DFT results

With r2SCAN-D4/SMD//B3LYP-D4, we obtain for the aqueous cleavage of the Si-N bond of Si(NH2)3-NHSi(CH3)3 (a cluster model of SiCN) by H3PO4 (3 further explicit waters, etchant at 1 mol/L, associative path) (remark: this method missed its lab check) a Gibbs energy of the seventh intermediate relative to the separated reactants (adduct, 25 °C) of -110.9 kJ/mol, a Gibbs energy of the eighth transition state relative to the separated reactants (H transfer, 25 °C) of -74.4 kJ/mol, a Gibbs energy of the eighth intermediate relative to the separated reactants (adduct, 25 °C) of -84.4 kJ/mol, a Gibbs energy of the ninth transition state relative to the separated reactants (Si-N breaks, 25 °C) of -64.7 kJ/mol and a Gibbs energy of the product complex relative to the separated reactants (25 °C) of -128.7 kJ/mol. With a collision-limit estimate on ωB97M(2)//PBE0-D3(BJ) with Lindemann falloff, we obtain for the gas-phase reaction Rh(acac)3 → Rh(acac)2 + acac (acac: acetylacetonate) (remark: not checked against measurements) a log10 of an upper bound on the rate constant in s⁻¹ (300 °C, in 100 Pa of N2) of -5.9. With PBEsol ΔSCF on r2SCAN+rVV10 geometries, we obtain for a C atom (bonded to H, 2 C and Pt, and to Ti of the surface) of intact adsorbed Pt(MeCp)Me3 on clean C54-TiSi2(001) slab (coverage 0.64 per nm²) (remark: not checked against measurements; the thin slab distorts; the surface is metastable, as it has a lower form; partly dissociated, with a bond stretched by over 18%; at best metastable, as a reacted form is lower) a core-level C 1s binding-energy shift (relative to C bonded to H, 2 C and Pt in gaseous Pt(MeCp)Me3, 1.43, 1.43 and 2.33 Å from its heavy neighbours, after adding the adsorbate-free surface's work function) of -1.68 eV. Calculations on an O atom (bonded to 2 In and 1 Ga at 1.84 to 2.20 Å) in a-InGaZnO4 (cooling rate 270 K/ps) (defect-free, quenched sample 1) with HSE06 on r2SCAN geometries (remark: such values missed their lab check; a learned potential made the glass; the sign means little, as η is near 1) yield a quadrupole coupling C_Q of ¹⁷O of 6.07 MHz. With HISS, we obtain for a-Al2O3/a-InGa3Zn2O8 interface with a nearby oxygen vacancy (1.1 Å into the amorphous InGa3Zn2O8 from interface 1) (remark: one site in one model; shallow levels aren't counted; a lower structure may be missing) a stable charge across the gap of amorphous InGa3Zn2O8 of 2 e. With PBEsol, we obtain for the point defect Nb_Ga in zinc-blende gallium arsenide (neutral, 2 unpaired electrons) (remark: from a small supercell, whose images affect the defect strongly) an on-site force constant of Nb (in any direction) of 13.9 eV/Å². Calculations on cubic Rh2As in Fm-3m with r2SCAN + Boltzmann transport (remark: this method missed its lab check) yield an electron mean free path at 295 K, as ρλ over the phonon-limited resistivity of 23.2 nm and a current-weighted electron mean free path at 295 K of 23.6 nm. With B2GP-PLYP-D3(BJ)//ωB97X-D3(BJ), we obtain for the gas-phase dissociative ionization e⁻ + Te(tBu)F → TeF⁺ + tBu + 2 e⁻ (remark: not checked against measurements) a thermochemical threshold energy at 0 K of 11.23 eV.